Computed values

Ti2Cr2CN3 (R-3m) | r²SCAN (remark: doubtful: it includes the strain energy of another functional's geometry) | formation energy from the elements -1.1 eV per atom
ordered Ca2AgIn0.5Ga0.5 (R-3m, #166), Si_{Ga}, 1 in every 4 substituted | HSE | substitution energy E_sub -0.1 eV